Formula & Space group & Method & Remark & Result \\
\hline
ZnBaNaSb & F-43m & PBEsol & - & lowest optical phonon at the zone centre (negative if imaginary) 66.53 cm⁻¹; birefringence (extraordinary less ordinary index) 0.000 \\
TaAgLi$_2$SeS$_3$ & P1 & TM & doubtful: it includes the strain energy of another functional's geometry & energy of formation -0.7 eV/atom \\
Ga4Al4Sb5As3 & P3m1 & PET-OMat-S (machine-learned potential) & - & shear modulus (Hill average) 30.49 GPa; Young's modulus (Hill average) 76.25 GPa; elastic constant C11 94.58 GPa; elastic constant C12 34.27 GPa; elastic constant C13 22.03 GPa; elastic constant C33 112.3 GPa \\
GaNiAuPt & P4/nmm & PBEsol & - & volume 14 Å³/atom \\